Computed values

orthorhombic ordered Si<sub>0.5</sub>Ge<sub>0.25</sub>Sn<sub>0.25</sub> (space group I2<sub>1</sub>2<sub>1</sub>2<sub>1</sub>), neutral Ge on the Si site (next to 2 Ge and 2 Si), supercell of 32 atoms
functional: HSE03
theoretical widest gap near the Fermi level: 0.626 eV
theoretical gap between filled and empty levels: 0.626 eV

monoclinic Al<sub>7</sub>As<sub>4</sub>Sb<sub>3</sub> (space group Cm)
functional: DFT-HSE06
lattice constant a: 29.78 Å
lattice constant b: 4.166 Å
lattice constant c: 5.876 Å

monazite-type CaSeO<sub>4</sub>, F substitutional on O (site 4 of 4), 1 in every 16 substituted
functional: DFT-HSE06
lattice constant a: 6.829 Å
lattice constant b: 7.221 Å
lattice constant c: 8.223 Å
mean distance from the doped site to its nearest neighbour: 2.224 Å
change in volume per atom: 1.584 %

WCr, (001) film, about 13 Å thick ({110} on the underlying cubic axes), with V for the outermost Cr
functional: DFT-PBEsol
work function: 4.96 eV

Au2ZnAl2 (space group Pmmn), (010) surface, 8.7 Å film
functional: PET-OMat-S (machine-learned potential)
surface energy: 0.84 J/m²

monoclinic InGaTe<sub>3</sub> (100) (space group C2), t<sub>film</sub> = 12.8 Å
functional: WC
electron affinity: 4.46 eV

cubic NbRuNiAl (110) (space group F-43m), t<sub>film</sub> = 6.4 Å
functional: DFT-r2SCAN
surface energy: 2.01 J/m²

La2PdIn2 (space group C2/m), (010) surface, 4.0 Å film
functional: rev-vdW-DF2
density of states within about 0.2 eV of the Fermi level: 1.139 states/eV per atom

tetragonal Fe<sub>2</sub>Ir<sub>9</sub>Ni (space group P4/mmm), neutral Ni vacancy, supercell of 48 atoms
functional: DFT-PBEsol
remark: doubtful
density of states within about 0.4 eV of the Fermi level: 1.185 states/eV per atom
spin polarisation near the Fermi level: 8.22 %
net spin moment of the cell: 6.135 μB
largest spin moment on one atom: 1.969 μB

orthorhombic ordered Cd<sub>0.4</sub>Zn<sub>0.6</sub>S<sub>0.4</sub>Se<sub>0.6</sub> (100) (space group Imm2), t<sub>film</sub> = 8.0 Å
functional: DFT-HSE06
theoretical smallest direct gap: 2.568 eV

tetragonal Ag<sub>4</sub>Zn<sub>5</sub>Al (101) (space group P4/mmm), t<sub>film</sub> = 11.0 Å
functional: DFT-HSE06
work function: 4.17 eV

orthorhombic Cs<sub>4</sub>HF<sub>2</sub>Br (space group Pmmm)
functional: DFT-PBEsol
theoretical band gap: 3.16 eV

monoclinic Sc<sub>5</sub>SnTe<sub>5</sub> (100) (space group C2/m), t<sub>film</sub> = 6.1 Å
functional: SOGGA
work function: 3.97 eV

V<sub>2</sub>AlC MAX phase, Mn substitutional on vanadium, 1 in every 16 substituted
functional: AM05
density of states within about 0.4 eV of the Fermi level: 0.591 states/eV per atom

fluorite-type PtSn2 (space group Fm-3m), (110) surface, 11.4 Å film
functional: vdW-DF3-opt1
work function: 4.63 eV

tetragonal ordered Ga<sub>0.8</sub>Al<sub>0.2</sub>As (space group I-4), Be substitutional on Al, 1 in every 4 substituted
functional: PET-OMat-S+D3(BJ) (machine-learned potential)
substitution energy: 0.59 eV